Relaxed structures from a DFT study of one Ta atom on free-standing monolayer 1H-MoS2 with one S vacancy in the upper face, at 4% biaxial tension

They can include metastable forms and reference structures, such as a clean host or a free molecule. Learned potentials proposed many of the starting structures, and made any amorphous part.

A slab (Mo27S53Ta, net moment 3 μB), relaxed in r2SCAN+rVV10:
81
Lattice="14.8468 8.5718 0 -14.8468 8.5718 0 0 0 17" pbc="T T F"
S -2.478 3.3 6.308
Ta -0.774 2.249 7.229
S 1.652 2.863 7.502
S -6.611 5.717 7.626
S 3.311 5.745 7.637
S 6.606 5.714 7.632
S -3.31 5.825 7.588
S -14.762 8.536 7.584
S -11.489 8.543 7.594
S -8.236 8.566 7.639
S -4.951 8.587 7.637
S -1.638 8.604 7.632
S 4.952 8.574 7.647
S 8.242 8.554 7.624
S -9.869 11.425 7.625
S -6.588 11.421 7.635
S -3.299 11.42 7.637
S 0.01 11.422 7.645
S 3.305 11.421 7.65
S 6.58 11.418 7.64
S 9.788 11.384 7.587
S -1.673 14.233 7.586
S 1.67 14.248 7.608
S -4.946 14.278 7.627
S 4.957 14.271 7.642
S 0.021 5.719 7.661
S 1.661 8.576 7.655
S 11.628 8.593 7.662
Mo -3.278 3.785 8.918
Mo 3.319 3.817 9.115
Mo -4.952 6.671 9.137
Mo -1.644 6.691 9.127
Mo 8.256 6.659 9.149
Mo -13.124 9.543 9.05
Mo -9.889 9.521 9.144
Mo 9.897 9.511 9.121
Mo -8.235 12.38 9.146
Mo 8.237 12.377 9.14
Mo -3.285 15.223 9.14
Mo -0.048 15.192 9.051
Mo 3.301 15.234 9.143
Mo 0.11 3.814 9.201
Mo -8.245 6.661 9.158
Mo 1.663 6.677 9.177
Mo 4.961 6.667 9.158
Mo 13.31 9.342 9.249
Mo -6.595 9.522 9.16
Mo -3.296 9.528 9.159
Mo 0.007 9.53 9.167
Mo 3.308 9.527 9.173
Mo 6.606 9.515 9.16
Mo -4.944 12.375 9.153
Mo -1.65 12.375 9.15
Mo 1.654 12.378 9.157
Mo 4.95 12.376 9.167
S -1.635 2.816 10.532
S 1.702 2.798 10.649
S -4.868 2.877 10.567
S -3.279 5.625 10.566
S -11.588 8.566 10.642
S 1.598 14.339 10.633
S 4.949 2.866 10.653
S -9.903 5.716 10.674
S -6.585 5.705 10.667
S 3.315 5.693 10.67
S 6.612 5.709 10.671
S -0.025 5.756 10.691
S 11.54 8.538 10.686
S -8.251 8.569 10.675
S -4.943 8.559 10.673
S -1.652 8.57 10.672
S 1.658 8.58 10.692
S 4.963 8.567 10.684
S 8.269 8.568 10.664
S -6.594 11.429 10.674
S -3.296 11.432 10.678
S 0.002 11.437 10.679
S 3.301 11.437 10.691
S 6.613 11.422 10.677
S -4.938 14.281 10.663
S -1.627 14.325 10.653

A slab (Mo27S53Ta, net moment 3 μB), relaxed in r2SCAN+rVV10:
81
Lattice="14.8468 8.5718 0 -14.8468 8.5718 0 0 0 17" pbc="T T F"
S -2.108 3.089 5.939
Ta -0.863 2.294 7.529
S 1.586 2.842 7.874
S -11.525 8.574 7.921
S -1.654 14.266 7.944
S 1.644 14.258 7.931
S 0.012 0.008 7.977
S -4.91 2.852 8.001
S -6.582 5.704 7.979
S -3.272 5.684 8
S -0.011 5.705 8.024
S 3.292 5.733 7.976
S 6.604 5.719 7.964
S 9.909 5.724 7.971
S -8.236 8.566 7.964
S -4.936 8.56 7.98
S -1.647 8.574 7.991
S 1.647 8.567 7.991
S 4.948 8.574 7.98
S 8.255 8.578 7.983
S 11.601 8.632 8.028
S -9.887 11.428 7.957
S -6.585 11.423 7.964
S -3.293 11.426 7.975
S 0.003 11.421 7.98
S 3.303 11.421 7.975
S 6.612 11.425 7.98
S 4.955 14.279 7.965
Mo -13.155 9.514 9.422
Mo 0 15.219 9.421
Mo -6.586 3.805 9.503
Mo -3.275 3.791 9.525
Mo 3.3 3.808 9.458
Mo -8.244 6.664 9.485
Mo -4.938 6.656 9.502
Mo -1.649 6.674 9.512
Mo 1.651 6.672 9.522
Mo 4.951 6.662 9.489
Mo 8.251 6.665 9.489
Mo -9.898 9.521 9.471
Mo -6.593 9.52 9.487
Mo -3.297 9.529 9.501
Mo 0.002 9.529 9.508
Mo 3.3 9.525 9.501
Mo 6.599 9.521 9.498
Mo 9.895 9.522 9.514
Mo -8.241 12.379 9.473
Mo -4.943 12.383 9.486
Mo -1.644 12.385 9.491
Mo 1.651 12.384 9.486
Mo 4.951 12.379 9.489
Mo -3.284 15.243 9.494
Mo 3.279 15.246 9.457
Mo 0.068 3.819 9.576
Mo 13.242 9.414 9.634
S -1.603 2.811 11.006
S 1.693 2.783 11.001
S -4.938 2.854 11.033
S 4.946 2.863 10.982
S -9.915 5.724 10.988
S -6.599 5.713 11.013
S -3.293 5.698 11.028
S 3.308 5.688 11.006
S 6.603 5.705 11.001
S 11.511 8.536 11.05
S -11.588 8.555 10.979
S -8.253 8.571 10.999
S -4.948 8.569 11.014
S -1.654 8.585 11.025
S 1.656 8.583 11.029
S 4.95 8.564 11.013
S 8.237 8.561 11.018
S -6.597 11.429 10.999
S -3.298 11.441 11.012
S 0.005 11.44 11.014
S 3.302 11.439 11.012
S 6.599 11.429 11.014
S -4.942 14.283 11.003
S -1.611 14.334 10.988
S 1.623 14.337 10.979
S -0.013 5.764 11.061

A slab (Mo27S53Ta, net moment 3 μB), relaxed in r2SCAN+rVV10:
81
Lattice="14.8468 8.5718 0 -14.8468 8.5718 0 0 0 17" pbc="T T F"
S -1.651 3.24 6.836
S -0.066 0.326 6.918
S -4.881 2.866 7.029
S 4.876 2.852 7.045
S 1.662 3.003 6.964
S 9.703 5.614 6.989
S -6.58 5.711 7.034
S 3.294 5.775 7.036
S -3.316 5.876 7.002
S 0.02 5.903 6.999
S 11.638 8.532 7.045
S -11.61 8.552 7.012
S -8.315 8.553 7.045
S -5.027 8.585 7.042
S -1.642 8.691 7.039
S 1.678 8.663 7.045
S 3.587 11.294 6.976
S -6.736 11.383 7.045
S -3.517 11.352 6.985
S 6.741 11.382 7.038
S 1.869 14.08 7.014
S -1.842 14.197 7.019
S 6.542 5.684 7.051
S 5.045 8.531 7.054
S 8.327 8.557 7.058
S 0.013 11.605 7.105
S 5.024 14.241 7.052
Mo 1.591 1.138 8.44
Mo -1.672 1.477 8.381
Mo -3.278 3.982 8.502
Mo -0.002 3.994 8.48
Mo -1.652 6.793 8.536
Mo 1.664 6.768 8.55
Mo 3.358 15.201 8.546
Ta -1.229 16.122 8.531
Mo -6.512 3.804 8.555
Mo 6.507 3.783 8.574
Mo 3.255 3.873 8.552
Mo 11.234 6.486 8.563
Mo -8.225 6.647 8.561
Mo 8.189 6.626 8.575
Mo -4.972 6.709 8.552
Mo 4.948 6.654 8.574
Mo -9.982 9.511 8.55
Mo -6.691 9.505 8.57
Mo -3.379 9.533 8.564
Mo 3.417 9.491 8.572
Mo 6.7 9.495 8.576
Mo 9.998 9.52 8.552
Mo 0.023 9.609 8.562
Mo -2.018 12.241 8.571
Mo 2.105 12.188 8.569
Mo -5.111 12.317 8.575
Mo 5.116 12.301 8.567
Mo 0.083 13.687 8.573
S -4.842 2.877 10.047
S 1.558 2.937 10.028
S -1.614 3.11 10.049
S 0.005 5.843 10.045
S -11.72 8.586 10.003
S 11.824 8.57 9.996
S 0.012 11.59 10.031
S 4.851 2.841 10.077
S -9.831 5.68 10.066
S -6.57 5.709 10.079
S 6.54 5.683 10.101
S -3.294 5.831 10.06
S 3.267 5.758 10.084
S -8.333 8.548 10.08
S 5.041 8.53 10.097
S -5.02 8.57 10.085
S 1.667 8.646 10.079
S 8.351 8.559 10.083
S -1.64 8.662 10.07
S -6.737 11.377 10.104
S 6.753 11.394 10.096
S 1.877 14.086 10.111
S -1.833 14.198 10.115
S 9.714 5.623 10.155
S -3.514 11.345 10.157
S 3.588 11.297 10.165

A slab (Mo27S53Ta, net moment 3 μB), relaxed in r2SCAN+rVV10:
81
Lattice="14.8468 8.5718 0 -14.8468 8.5718 0 0 0 17" pbc="T T F"
S 0.224 0.923 6.506
S -1.704 3.195 7.097
S 11.704 8.419 7.058
S 1.787 3.179 7.168
S -11.522 8.555 7.189
Ta -0.864 16.175 7.174
S -4.934 2.867 7.253
S 4.969 2.882 7.298
S -6.615 5.703 7.301
S 6.606 5.708 7.327
S -3.337 5.797 7.309
S 3.354 5.812 7.315
S 0.018 5.882 7.272
S 8.292 8.546 7.274
S -8.268 8.555 7.302
S 1.668 8.607 7.348
S 4.983 8.583 7.321
S -6.634 11.381 7.341
S 3.304 11.402 7.322
S 6.607 11.414 7.285
S -1.815 13.921 7.293
S -5.007 14.171 7.306
S 1.571 14.241 7.335
S 4.934 14.26 7.288
S -5.005 8.538 7.351
S -1.674 8.583 7.365
S -3.388 11.281 7.381
S -0.01 11.349 7.4
Mo -1.514 1.283 8.416
Mo 1.643 1.197 8.467
Mo 0.015 3.951 8.7
Mo 9.997 9.508 8.707
Mo -3.299 3.868 8.768
Mo 3.344 3.903 8.807
Mo -8.276 6.644 8.812
Mo 8.271 6.65 8.821
Mo -1.66 6.692 8.846
Mo 1.684 6.717 8.844
Mo 4.986 6.698 8.85
Mo -9.943 9.523 8.775
Mo 6.654 9.521 8.808
Mo -8.258 12.368 8.847
Mo 4.96 12.359 8.814
Mo 8.26 12.358 8.791
Mo -3.322 15.056 8.772
Mo 3.266 15.23 8.776
Mo -4.994 6.648 8.85
Mo -3.367 9.437 8.903
Mo -6.656 9.487 8.862
Mo 0.003 9.484 8.897
Mo 3.341 9.525 8.857
Mo -1.757 12.187 8.928
Mo -5.01 12.301 8.877
Mo 1.687 12.327 8.879
Mo -0.165 14.675 9.032
S 11.835 8.607 10.037
S -1.544 2.878 10.206
S 1.603 2.873 10.19
S -11.754 8.639 10.165
S -6.637 5.664 10.34
S -3.314 5.699 10.349
S 0.019 5.736 10.324
S -8.344 8.541 10.337
S 8.378 8.596 10.286
S -9.93 11.409 10.332
S 6.634 11.416 10.325
S 9.951 11.366 10.267
S 4.918 14.288 10.306
S 6.622 5.72 10.358
S 3.33 5.753 10.368
S -5.037 8.504 10.403
S -1.667 8.527 10.409
S 1.694 8.571 10.392
S 5.024 8.592 10.362
S -3.411 11.291 10.442
S -6.664 11.384 10.393
S 0.012 11.363 10.416
S 3.355 11.406 10.376
S 1.744 14.245 10.424
S -4.98 14.259 10.356
S -1.886 14.066 10.494

A slab (Mo27S53Ta, net moment 3 μB), relaxed in r2SCAN+rVV10:
81
Lattice="14.8468 8.5718 0 -14.8468 8.5718 0 0 0 17" pbc="T T F"
S -0.012 0.006 6.868
S 1.616 2.997 6.913
S -11.455 8.526 6.936
S -1.787 14.246 6.914
S 1.736 14.228 6.935
S -1.651 2.856 7.033
S -9.86 5.692 7.045
S 6.58 5.721 7.05
S 9.843 5.709 7.03
S -0.023 5.765 7.03
S 3.296 5.752 7.031
S -1.665 8.584 7.05
S 1.647 8.591 7.047
S 11.547 8.574 7.032
S -9.896 11.426 7.024
S -6.617 11.421 7.048
S -3.334 11.413 7.031
S 0.003 11.429 7.024
S -4.941 2.853 7.069
S -6.588 5.708 7.068
S -3.307 5.704 7.064
S -8.239 8.573 7.052
S -4.959 8.562 7.064
S 4.952 8.585 7.064
S 8.253 8.583 7.064
S 3.304 11.419 7.052
S 6.61 11.423 7.068
Mo 1.701 1.003 8.297
Mo -0.017 15.166 8.296
Mo -1.574 0.908 8.525
Mo -0.017 3.837 8.516
Mo 3.282 3.821 8.508
Mo -11.542 6.663 8.505
Mo 11.515 6.669 8.516
Mo -9.913 9.522 8.54
Mo -1.669 12.391 8.508
Mo 1.646 12.395 8.539
Mo -6.592 3.805 8.588
Mo -3.285 3.793 8.576
Mo 6.581 3.81 8.559
Mo -8.241 6.67 8.574
Mo -4.947 6.66 8.586
Mo -1.661 6.681 8.567
Mo 1.637 6.686 8.555
Mo 4.936 6.674 8.568
Mo 8.231 6.669 8.567
Mo -6.61 9.525 8.578
Mo -3.312 9.532 8.568
Mo -0.01 9.539 8.559
Mo 3.293 9.533 8.577
Mo 6.605 9.526 8.586
Mo 9.92 9.52 8.575
Mo -4.972 12.382 8.555
Mo 4.951 12.373 8.574
S 1.598 2.796 9.961
S 4.912 2.859 10.047
S -11.71 8.566 10.034
S -0.019 11.46 10.046
S -1.622 14.362 9.961
S 1.573 14.428 10.035
S -4.928 2.845 10.098
S -1.585 2.802 10.062
S -9.917 5.725 10.06
S -6.599 5.715 10.102
S -3.288 5.704 10.095
S -0.006 5.72 10.061
S 3.276 5.701 10.061
S 6.581 5.711 10.083
S 9.891 5.717 10.062
Ta -14.338 8.278 10.132
S 11.627 8.544 10.062
S -8.277 8.581 10.081
S -4.952 8.577 10.093
S -1.656 8.589 10.082
S 1.634 8.582 10.082
S 4.943 8.572 10.093
S 8.263 8.567 10.095
S -6.615 11.438 10.082
S 3.278 11.448 10.081
S 6.598 11.429 10.102
S -3.3 11.455 10.061

A slab (Mo27S53Ta, net moment 1 μB), relaxed in r2SCAN+rVV10:
81
Lattice="14.8468 8.5718 0 -14.8468 8.5718 0 0 0 17" pbc="T T F"
S 11.32 9.345 6.588
Ta 12.795 7.648 6.837
S -1.637 3.234 7.091
S -1.579 13.884 7.125
S 1.705 2.974 7.189
S -11.466 8.545 7.232
S 8.211 8.588 7.209
S 1.755 14.163 7.244
S -5.042 3.082 7.256
S -9.869 5.707 7.328
S 6.617 5.705 7.279
S -6.618 5.78 7.344
S -3.323 5.848 7.316
S 0.038 5.829 7.3
S 3.339 5.752 7.292
S -8.229 8.575 7.327
S 1.699 8.567 7.341
S 4.964 8.577 7.303
S 0.074 11.298 7.347
S -9.866 11.437 7.289
S -6.592 11.397 7.323
S 3.345 11.393 7.33
S 6.594 11.463 7.312
S -4.917 14.197 7.267
S 0.086 17.076 7.282
S -4.958 8.578 7.363
S -1.634 8.577 7.36
S -3.321 11.317 7.353
Mo -1.707 1.276 8.344
Mo 1.727 1.06 8.62
Mo 9.872 9.642 8.614
Mo 0.022 3.886 8.735
Mo 8.293 6.673 8.746
Mo 0.001 14.962 8.654
Mo 3.322 3.839 8.783
Mo -6.625 3.875 8.841
Mo -3.301 3.923 8.761
Mo 1.703 6.68 8.841
Mo 4.989 6.672 8.813
Mo -9.892 9.53 8.805
Mo 6.625 9.532 8.794
Mo -1.609 12.219 8.838
Mo -4.957 12.334 8.849
Mo 1.704 12.325 8.846
Mo -8.23 12.382 8.816
Mo 4.965 12.376 8.85
Mo -3.175 14.923 8.781
Mo 3.305 15.22 8.805
Mo -8.256 6.69 8.863
Mo -4.967 6.702 8.879
Mo -1.635 6.696 8.856
Mo -6.609 9.526 8.87
Mo -3.3 9.484 8.894
Mo 0.05 9.466 8.883
Mo 3.346 9.51 8.858
S 11.681 8.568 9.872
S -1.627 2.843 10.185
S 1.627 2.834 10.242
S 8.358 8.606 10.23
S -4.918 2.858 10.258
S 4.945 2.868 10.318
S 0.036 5.706 10.334
S 3.352 5.704 10.339
S 6.661 5.741 10.303
S 9.876 5.711 10.333
S -11.636 8.607 10.252
S 5.021 8.56 10.347
S -1.54 14.163 10.32
S 1.648 14.292 10.309
S -9.916 5.724 10.357
S -6.618 5.739 10.395
S -3.292 5.729 10.364
S -1.624 8.547 10.408
S 1.717 8.54 10.393
S -8.287 8.594 10.374
S -4.972 8.574 10.412
S -6.617 11.434 10.373
S -3.299 11.386 10.391
S 0.057 11.362 10.387
S 3.342 11.41 10.383
S 6.617 11.414 10.354

A slab (Mo27S53Ta, net moment 3 μB), relaxed in r2SCAN+rVV10:
81
Lattice="14.8468 8.5718 0 -14.8468 8.5718 0 0 0 17" pbc="T T F"
S 2.383 3.221 6.362
S -1.665 2.9 7.349
S 3.307 5.871 7.421
S 14.702 8.555 7.428
S -9.751 11.356 7.425
S -6.606 5.712 7.503
S 6.613 5.728 7.485
S 9.906 5.725 7.506
S -3.333 5.773 7.523
S -0.113 5.816 7.529
S -8.233 8.535 7.504
S -4.957 8.591 7.52
S -1.693 8.637 7.53
S 1.612 8.623 7.509
S 4.946 8.599 7.495
S 8.231 8.566 7.495
S 11.477 8.58 7.451
S -6.57 11.431 7.504
S -3.316 11.448 7.52
S -0.025 11.435 7.524
S 3.289 11.411 7.511
S 6.59 11.402 7.498
S 9.849 11.434 7.485
S 1.678 14.204 7.484
S 4.984 14.223 7.494
S -1.65 14.26 7.473
Ta 0.812 2.202 7.604
S -11.625 8.49 7.598
Mo 3.351 3.837 8.71
Mo 13.088 9.584 8.896
Mo -3.36 3.823 8.991
Mo -8.247 6.635 9.027
Mo -4.98 6.684 9.033
Mo 1.612 6.707 8.99
Mo 4.945 6.691 8.988
Mo 8.248 6.674 9.017
Mo 11.571 6.693 9.002
Mo -9.869 9.486 9
Mo -6.6 9.526 9.029
Mo 3.293 9.528 9.027
Mo 6.596 9.512 9.024
Mo 9.869 9.526 9.007
Mo -0.033 9.557 9.049
Mo 4.959 12.339 9.028
Mo -8.236 12.378 8.992
Mo -4.951 12.401 9.034
Mo -1.666 12.393 9.031
Mo 1.642 12.352 9.037
Mo 8.224 12.374 9.013
Mo 3.367 15.118 9.044
Mo 0.069 15.194 8.961
Mo -0.35 4 9.111
Mo -1.708 6.771 9.068
Mo -3.329 9.567 9.053
Mo -13.309 8.853 9.281
S 1.525 2.694 9.9
S 4.867 2.868 10.409
S 3.27 5.627 10.399
S -6.61 5.7 10.547
S -3.347 5.724 10.545
S 6.58 5.713 10.516
S 9.916 5.747 10.533
S -8.243 8.562 10.536
S 1.643 8.578 10.535
S 4.939 8.555 10.538
S 8.247 8.565 10.544
S 11.581 8.59 10.502
S -6.617 11.442 10.54
S 6.602 11.4 10.547
S 9.866 11.438 10.523
S 1.656 14.285 10.55
S -1.593 14.356 10.516
S -1.798 2.822 10.564
S -0.024 5.859 10.606
S -11.428 8.421 10.638
S -4.976 8.586 10.561
S -1.691 8.649 10.59
S -0.023 11.446 10.565
S 3.298 11.409 10.555
S -3.319 11.474 10.569
S 4.996 14.207 10.564

A slab (Mo27S53Ta, net moment 3 μB), relaxed in r2SCAN+rVV10:
81
Lattice="14.8468 8.5718 0 -14.8468 8.5718 0 0 0 17" pbc="T T F"
S -1.803 3.698 6.602
S 1.457 2.765 6.99
S 0.03 6.075 7.084
S -6.626 5.749 7.238
S 6.603 5.718 7.198
S 3.284 5.75 7.162
S -3.421 5.984 7.165
S -11.437 8.472 7.155
S -8.241 8.566 7.237
S 4.963 8.578 7.218
S 8.283 8.568 7.22
S -1.678 8.704 7.24
S 1.679 8.672 7.238
S -9.922 11.407 7.169
S -6.628 11.431 7.226
S 6.599 11.419 7.234
S 9.839 11.428 7.156
S -1.676 14.134 7.231
S 1.719 14.132 7.224
S -4.95 14.264 7.228
S 0.229 16.816 7.213
S -4.996 8.649 7.253
S -3.329 11.428 7.267
S 0.015 11.422 7.285
S 3.344 11.403 7.257
S 4.968 14.246 7.253
Ta -0.852 1.78 7.523
S 11.865 8.674 7.462
Mo -3.384 4.007 8.528
Mo -0.016 4.165 8.458
Mo 3.223 3.795 8.605
Mo -13.079 9.387 8.6
Mo -6.596 3.821 8.725
Mo 6.555 3.81 8.708
Mo 4.943 6.66 8.701
Mo 8.257 6.658 8.731
Mo -1.669 6.799 8.701
Mo 1.659 6.759 8.706
Mo -9.907 9.51 8.72
Mo 6.615 9.505 8.742
Mo 9.889 9.551 8.749
Mo -0.006 14.983 8.739
Mo -8.258 6.668 8.767
Mo -5.004 6.76 8.762
Mo 3.34 9.528 8.772
Mo -6.637 9.554 8.771
Mo -3.344 9.565 8.789
Mo 0.006 9.553 8.786
Mo -1.669 12.325 8.806
Mo 1.704 12.311 8.796
Mo -4.994 12.376 8.764
Mo 4.976 12.355 8.778
Mo -3.316 15.13 8.789
Mo 3.308 15.184 8.751
Mo 13.539 8.605 9.255
S -1.587 2.716 9.635
S 1.497 2.852 10
S -4.869 2.919 10.179
S 4.841 2.882 10.183
S 3.27 5.659 10.173
S 6.573 5.708 10.227
S -3.308 5.757 10.191
S -0.025 5.808 10.201
S -11.572 8.541 10.239
S -6.611 5.714 10.273
S 4.979 8.529 10.26
S -8.284 8.585 10.276
S -4.999 8.618 10.31
S -1.673 8.614 10.287
S 1.679 8.587 10.285
S 8.262 8.573 10.253
S -3.357 11.432 10.316
S 0.017 11.403 10.323
S 3.36 11.393 10.319
S 6.643 11.406 10.268
S -6.676 11.455 10.272
S -4.993 14.249 10.286
S -1.671 14.233 10.333
S 1.669 14.23 10.299
S 4.958 14.268 10.287
S 11.462 8.45 10.398

A slab (Mo27S53Ta, net moment 3 μB), relaxed in r2SCAN+rVV10:
81
Lattice="14.8468 8.5718 0 -14.8468 8.5718 0 0 0 17" pbc="T T F"
S -0.073 16.436 6.347
S 1.499 2.894 7.373
S -0.029 11.438 7.443
S -1.814 14.249 7.376
S 1.747 14.249 7.373
S 4.958 2.895 7.496
S -9.869 5.763 7.468
S -6.596 5.759 7.505
S 3.27 5.786 7.483
S 6.562 5.772 7.466
S 9.82 5.768 7.461
S -8.206 8.614 7.486
S -4.942 8.598 7.487
S -1.673 8.559 7.506
S 1.61 8.598 7.479
S 4.902 8.631 7.473
S 8.169 8.636 7.502
S -11.446 8.676 7.503
S -3.341 11.434 7.454
S -6.616 11.466 7.465
S 3.293 11.453 7.452
S 6.583 11.482 7.491
Ta -0.184 1.124 7.635
S -4.96 2.883 7.569
S -3.308 5.678 7.569
S -0.037 5.698 7.572
S 11.438 8.747 7.568
Mo -0.03 15.209 8.676
Mo -1.695 12.412 8.941
Mo 1.639 12.416 8.941
Mo -6.643 3.87 9.038
Mo 3.309 3.89 8.991
Mo 6.595 3.868 8.987
Mo -11.525 6.724 8.953
Mo -8.236 6.718 9.009
Mo -4.967 6.721 9.035
Mo 1.636 6.724 9.032
Mo 4.921 6.73 8.989
Mo 8.181 6.718 8.999
Mo 11.457 6.711 8.965
Mo -9.806 9.559 9.038
Mo -6.58 9.569 9.002
Mo -3.312 9.558 9.002
Mo -0.026 9.559 8.994
Mo 3.255 9.573 8.989
Mo 6.524 9.576 9.011
Mo -4.98 12.417 8.973
Mo 4.924 12.425 8.987
Mo 1.992 1.19 9.124
Mo -3.392 3.857 9.146
Mo 0.09 3.863 9.129
Mo -1.675 6.677 9.062
Mo 9.737 9.56 9.093
Mo -2.122 1.259 9.344
S -0.044 0.172 9.901
S -1.631 14.38 10.364
S 1.564 14.387 10.363
S 4.973 2.935 10.516
S 9.849 5.732 10.49
S -9.922 5.756 10.495
S -6.624 5.774 10.547
S 3.312 5.78 10.521
S 6.559 5.761 10.513
S -8.183 8.608 10.548
S -4.947 8.635 10.538
S -1.666 8.623 10.534
S 1.62 8.64 10.528
S 4.882 8.625 10.52
S -6.604 11.485 10.507
S -3.315 11.487 10.493
S -0.027 11.498 10.472
S 3.255 11.492 10.494
S 6.532 11.485 10.531
S -5.065 2.926 10.619
S 1.758 3.029 10.623
S -3.363 5.792 10.612
S 0.008 5.802 10.601
S -11.411 8.549 10.599
S 11.296 8.484 10.645
S 8.097 8.589 10.565
S -1.668 3.108 10.653
